r²SCAN predicts that W on Hf's site next to interstitial H in monoclinic HfO2 (space group P21/c) (charge -1, C1 symmetry) has a bond length H-W (at the defect) of 1.649 Å and a net spin moment of 2 μB.